Crystal  Symmetry  System  Method  Remark  IP [eV]
Sr2RuH6  Fm-3m  (110) surface, 8.0 Å film  HISS  -  5.2
Cd4S3Te(010) surface  Cm, monoclinic  film thickness 10.6 Å  HSE06  -  6.3
MgY2GeO6  R-3  (11-20) surface, 10.8 Å film  HISS  -  7.9
ClHNiO(010) surface  R3m, rhombohedral  film thickness 4.9 Å  HSE06  -  7.4
KLi2AsBr6  R-3  (11-20) surface, 6.7 Å film  PBEsol  -  6.8
CsNaPo  P4/nmm  (100) surface, 10.7 Å film  PBEsol  -  3.6
BaZnOS  P3m1  (11-20) surface, 8.0 Å film  PBEsol  -  4.4
F3GeK(100) surface  P21/m, monoclinic  film thickness 13.5 Å  SOGGA  -  5.1
AuCaGeY(110) surface  F-43m, cubic  film thickness 5.0 Å  PBEsol  -  3.3
alpha-OsP4  P21/c  (010) surface, 9.3 Å film  MVS  -  5.9
AsClSr2(11-20) surface  R-3m, rhombohedral  film thickness 8.9 Å  r2SCAN+SOC  -  3.6
Cs2SnHg2Te4  C2/m  (010) surface, 9.4 Å film  HSE06  -  4.1
GeO4Si(010) surface  Pc, monoclinic  film thickness 7.1 Å  r2SCAN  -  8.3
RbNaPb2As2  P3m1  (11-20) surface, 8.5 Å film  PBEsol  -  3.3
CN2Zn(11-20) surface  R-3m, rhombohedral  film thickness 9.7 Å  mBEEF  -  5.9
CdClI  P21/m, monoclinic  isolated sheet, 1-layer  HISS  -  7.5
Pt3S2Se3Te  Cm, monoclinic  isolated sheet, layer count 2  rVV10  doubtful  5.0
AsCaZn(010) surface  C2/m, monoclinic  film thickness 12.6 Å  HSE06  -  3.5
GeMg2O4(001) surface  Fddd, orthorhombic  film thickness 13.5 Å  PBEsol  -  6.8
Al4InP5(100) surface  I-4, tetragonal  film thickness 17.5 Å  HSE06  -  5.5
CoO6PbRu(11-20) surface  P312, trigonal  film thickness 5.0 Å  PBEsol  -  5.7
Ag3AsS4  I-42m  (100) surface, 11.3 Å film  LDA  -  5.9
GeS2(100) surface  Fdd2, orthorhombic  film thickness 9.2 Å  N12-SX  -  6.1
FSeZn(100) surface  C2, monoclinic  film thickness 6.8 Å  PBEsol  -  6.4
Ge3O4(010) surface  Pbam, orthorhombic  film thickness 12.5 Å  PBEsol  -  5.8
SeSi  Cmc21, orthorhombic  isolated sheet, layer count 2  r2SCAN+D3(BJ)  -  4.9
Br5InK4(001) surface  I4/m, tetragonal  film thickness 9.8 Å  HSE06  -  5.5
La2NSeF  C2/m  (110) surface, 15.1 Å film  LDA  -  4.5
Cu2CoBr4  I-42m  (101) surface, 9.9 Å film  PBEsol  -  5.4
BaMgO5Y2(100) surface  Immm, orthorhombic  film thickness 3.8 Å  PBEsol  -  4.3
Hf3ZrS2Se6  Pm  sheet, 1 layer  mTASK  -  6.1
KTlCl4  I41/a  (001) surface, 3.8 Å film  PBEsol  -  7.8